DFT results

compound & space group & system & method & remark & result & expt. \\
\hline
full-Heusler Fe2TiGe & Fm-3m & - & r2SCAN+rVV10 & - & net magnetic moment μ 0.0 μB/atom & - \\
Pt2ZnGa2Ge & Pnma & - & DFT (r2SCAN) & - & ρ 10.63 g/cm^3; decomposition energy (negative if stable) 9 meV/atom; E_coh 4.24 eV/atom; DOS at EF 0.36 per eV per atom & - \\
CaV2O5 & Pmmn & temperature: 300 & r2SCAN+U & - & four-phonon scattering fraction for heat-carrying modes at room temperature from the Boltzmann transport equation with r2SCAN+U 7.5 %; Λ50 (r2SCAN+U phonon BTE, 300 K) 13.6 nm & - \\
Na2S3 & C2/c & gap: HSE06, wavelength: 589, thickness: 500 & r2SCAN+rVV10 with independent particles and HSE06's gap & - & optical absorption coefficient α at 589 nm 0.00 per μm; theoretical maximum solar cell efficiency for a film 500 nm thick 6.2 %; high-frequency dielectric constant ε∞ in the independent-particle approximation 4.35 & - \\
LiMg2RuH7 & P63/mmc & - & r2SCAN+rVV10 & - & ρ 2.73 g/cm^3; decomposition energy (negative if stable) 5 meV/atom; E_coh 2.99 eV/atom & - \\
CuZn2Te2I & P3m1 & temperature: 300 & Boltzmann equation in the hybrid HSE06 & - & orientationally averaged κph at room temperature from the BTE with HSE06 force constants 3.28 W/m-K; lattice thermal conductivity along the least conductive direction at room temperature (BTE, HSE06) 2.68 W/m-K; ratio of largest to smallest principal lattice thermal conductivity at room temperature from the phonon Boltzmann equation at the HSE06 level 1.33; mean relative phonon linewidth at room temperature (HSE06) 4.0 %; fractional contribution of the wave-like channel to κph at room temperature (BTE, HSE06 force constants) 2.81 % & - \\
B2O3-I & - & - & DFT (r2SCAN) & - & net magnetic moment μ 0.0 μB/atom & - \\
Tb5Fe12As7 & P4/mmm & - & DFT (r2SCAN) & - & G-modulus 54 GPa; Young's modulus of elasticity 136 GPa & - \\
(001) SiC surface & Pbca & - & DFT (r2SCAN) & - & valence band maximum below the vacuum level 5.6 eV & SiC (phase not stated): ionisation energy = 6.5 eV (approximate value) \\
MgZnS2 & I-42d & - & DD-r2SCANH with spin-orbit coupling & - & calculated energy gap 4.8 eV & - \\
Mg4VO5 & P-3m1 & - & r2SCAN+U & - & volume 9 A^3/atom & - \\
Ni3BeZn2 & P4/mmm & - & DFT (r2SCAN) & - & ΔHf -0.3 eV/atom & - \\
Sc5O6 & C2/m & - & DFT (r2SCAN) & - & electrical resistivity at 300 K 32 μΩ-cm & - \\
RhSiSe & P21/c & - & hybrid DFT (HSE06) & - & calculated smallest direct gap 1.24 eV & - \\
Cu5Te4 & Amm2 & - & DFT (r2SCAN) & - & net magnetic moment μ 0.0 μB/atom & - \\
Mg4ZrN4 & Cmcm & - & hybrid DFT (HSE06) & - & ΔHf -1.0 eV/atom & - \\
TiNi7BeGa3 & P2/m & - & DFT (r2SCAN) & - & G-modulus 51 GPa; Young's modulus of elasticity 139 GPa & - \\
Rb2Ba2Mg7Ga4F24 & Fd-3m & - & PBEsol, at 300 K with vibrations & - & finite-temperature volume V at room temperature (DFT-PBEsol, vibrations included) 14.02 A^3/atom & - \\
CdPdO3 & R-3 & - & r2SCAN+rVV10 & - & net magnetic moment μ 0.0 μB/atom & - \\
rock-salt ThN & Fm-3m & - & DFT (r2SCAN) & - & energy width ΔE of the transparent range above the lowest plasmon resonance 0.00 eV; width of the photon-energy interval showing hyperbolic behaviour 0.00 eV; C* (CIE L*C*h) 49; L* colour parameter 80; a* -7; b* color value (+ yellow, − blue) 49 & - \\
CsPbAs & P63mc & - & AMSET without the carriers' screening of phonons (r2SCAN's bands fitted to HSE06's, with spin-orbit coupling) & - & p-type carrier mobility at 600 K computed with AMSET 63 cm2/V·s; p-type Seebeck coefficient S (10¹⁹ cm⁻³, 600 K, AMSET) 282 uV/K; AMSET-calculated p-type mobility at 600 K along the axis with the second-highest mobility 61 cm2/V·s; intrinsic hole–polar-phonon scattering rate at 600 K 71.5 per ps; POP share of the total hole scattering rate at 600 K (pure crystal) 92 %; AMSET electrical conductivity at 600 K for a hole concentration of 10¹⁹ cm⁻³ 78 S/cm & - \\
BeSiN2 & Pmc21 & - & Boltzmann equation in r2SCAN & - & ratio of coherence conductivity κc to total lattice thermal conductivity κL at room temperature (BTE with the r2SCAN functional) 0.06 %; highest-to-lowest directional ratio of lattice thermal conductivity κl at room temperature obtained by solving the BTE with r2SCAN force constants 1.94; lattice contribution to the thermal conductivity along the least conducting axis at room temperature, calculated by solving the BTE with the r²SCAN functional 141.45 W/m-K; mean ratio of phonon line width to phonon frequency at room temperature (DFT-BTE, r2SCAN) 0.15 %; r²SCAN-calculated mean κph at room temperature 195.0 W/m-K & - \\
Sc17Ti18N36 & C2/m & - & DFT (r2SCAN) & - & bulk modulus 247 GPa & - \\
AgScSe2 & P-3m1 & carriers: holes & a thermal average over PBEsol's bands (fitted to HSE06's, with spin-orbit coupling) & - & valence-band conductivity effective mass based on HSE06 bands 0.331 m0 & - \\
Be2SiO4 & I-42d & temperature: 300 & Boltzmann equation in PET-MAD, on a structure that the potential relaxed and DFT didn't & - & Tr(κL)/3 at room temperature (BTE, ML interatomic potential) 89.23 W/m-K; BTE-calculated κ_latt in the direction of easiest heat flow at room temperature (ML interatomic potential) 89.60 W/m-K; lattice contribution to the thermal conductivity at room temperature, minimized over direction (Boltzmann equation, ML interatomic potential) 88.49 W/m-K; max/min LTC anisotropy at room temperature (MLIP-BTE) 1.01; average lattice thermal conductivity without isotope scattering at room temperature from the Boltzmann transport equation with a machine-learned interatomic potential 90.47 W/m-K; MLIP-BTE average phonon linewidth normalized by frequency at room temperature 0.29 % & - \\
BaCdGeS4 & Fdd2 & - & r2SCAN, of the electrons alone, at long wavelengths & - & Δn 0.199; refractive index 2.197 & - \\
(0001) CaSiTeO6 surface & P-6c2 & - & DFT (r2SCAN) & - & valence band maximum below the vacuum level 4.7 eV & - \\
(001) Pb2BiIn3S8 surface & C2/m & different surface termination & DFT (r2SCAN) & may be polar & surface energy 0.6 J m-2 & - \\
(ClF2)(AsF6) & C2/c & (530) slab & r2SCAN+rVV10 & perhaps lowered by a distortion & surface energy 0.1 J m-2 & - \\
PtZn2Si & I-42d & - & r2SCANh & - & ρ 8.69 g/cm^3; decomposition energy (negative if stable) 510 meV/atom & - \\
(111) Li13Cr3Mn2Si10HF10 surface & P4/mmm & without spin polarization & DFT (r2SCAN) & may be polar & surface energy 1.0 J m-2 & - \\
CsNiCuP2 & P4/nmm & - & DFT (r2SCAN) & - & charge-current spin polarization Pj (majority spin positive) 0.00 %; smallest principal value of the plasma frequency tensor 0.38 eV; max. eigenvalue of the ωp tensor 5.32 eV; ρλ product 14.7 10⁻¹⁶ Ω m²; resistivity–mean free path product along the most favorable axis 9.8 10⁻¹⁶ Ω m²; rms Fermi velocity 5.35 10⁵ m/s & - \\